* rhombohedral BiFeO6SnSr (R3), with the lattice vectors of SrBiFeTiO6: LDA+U theoretical energy band gap 1.53 eV